Calculated properties

crystal  space group  system  functional  remark  result
cubic diamond (carbon)  -  As_{C}-As_{C} associate  HSE06 hybrid DFT  -  pairing energy for As_{C}[+] + As_{C}[+] → (As_{C}-As_{C})[2+] (positive if bound) -3.20 eV
rhombohedral perovskite lanthanum aluminate  -  v_{O}-H_{i} associate  HSE06 hybrid DFT  -  pairing energy for EF at the VBM (positive if bound) -0.13 eV
2H-molybdenum disulfide  -  P_{S}-H_{i} associate  HSE06 hybrid DFT  -  pairing energy for EF at the VBM (positive if bound) 1.74 eV; pairing energy for EF at midgap (positive if bound) 1.74 eV; pairing energy for EF at the CBM (positive if bound) 1.13 eV
alpha-quartz SiO2  P3221  F on O's site next to N on O's site  r2SCAN meta-GGA  F_O–N_O(+1) is lower with its parts further apart  pairing energy for F_{O}[+] + N_{O}[0] → (F_{O}-N_{O})[+] (positive if bound) 0.09 eV
diamond cubic silicon  Fd-3m, #227  C_{i}-C_{i} associate  HSE06 hybrid DFT  -  pairing energy for EF at the VBM (positive if bound) 2.62 eV; pairing energy for EF at midgap (positive if bound) 3.27 eV; pairing energy for EF at the CBM (positive if bound) 3.01 eV; pairing energy for neutral defects (positive if bound) 3.27 eV
alpha-Al2O3  R-3c  Cl on O's site next to La on Al's site  r2SCAN meta-GGA  -  pairing energy for Cl_{O}[+] + La_{Al}[+] → (Cl_{O}-La_{Al})[2+] (positive if bound) 0.39 eV; pairing energy for Cl_{O}[+] + La_{Al}[0] → (Cl_{O}-La_{Al})[+] (positive if bound) 0.70 eV
beta-Ga2O3  C2/m  Ge on Ga's site next to a vacancy of O  HSE06 hybrid DFT  Ge_Ga–v_O(+3) is lower with its parts further apart  pairing energy for Fermi level at the host's own trapped hole's level (positive if bound) -0.78 eV; pairing energy for EF at midgap (positive if bound) -0.78 eV
m-zirconia  -  Cl_{O}-Sr_{Zr} associate  HSE06 hybrid DFT  the host may rearrange around Cl_O(+3); the host may rearrange around Sr_Zr(0)  pairing energy for Cl_{O}[3+] + Sr_{Zr}[0] + h⁺ → (Cl_{O}-Sr_{Zr})[4+] (positive if bound) 1.18 eV; pairing energy for Cl_{O}[3+] + Sr_{Zr}[0] → (Cl_{O}-Sr_{Zr})[3+] (positive if bound) 1.06 eV
hexagonal germanium dioxide  -  Al_{Ge}-H_{i} associate  HSE06 hybrid DFT  the host may rearrange around H_i(-1)  pairing energy for EF at the CBM (positive if bound) -0.20 eV